AlNb$_{4}$C$_{2}$P (P-6m2) was studied in SCAN, where its DOS within ~0.2 eV of E$_{F}$ equals 0.364 states/eV per atom.
CoRu$_{2}$Mo (P4/mmm) was studied in GGA-PBEsol, where its Debye temperature derived from elastic moduli equals 541.1 K.
NiAs-type AlAs (P63/mmc) (-2.4% biaxial strain in the (0001) plane) was studied in DFT-LDA (remark: doubtful), where its strain-induced change in total energy equals 10.07 meV atom⁻¹.
CrF$_{6}$ (R-3) was studied in rVV10, where its calculated smallest direct gap equals 1.810 eV.
PTeS$_{2}$ (P1) was studied in rVV10, where its orientationally averaged effective hole mass (harmonic average) equals 0.996 m₀.
Within r²SCAN, ordered Sn$_{0.1}$Si$_{0.3}$Ge$_{0.6}$ (Cm) (under an applied pressure of 2 GPa) is found to have a wavenumber of the lowest-lying optical phonon at the Brillouin zone centre (negative if imaginary) of 68.87 cm⁻¹.
AlCuCoTa (Pmm2) was studied in HSE, where its calculated energy gap equals 0.00 eV.
Within r²SCAN, GaMg$_{3}$La$_{4}$ (R-3m) (ε_[1-100] = +1.5%, uniaxial) is found to have a strain averaged over the two transverse directions of -0.377 %.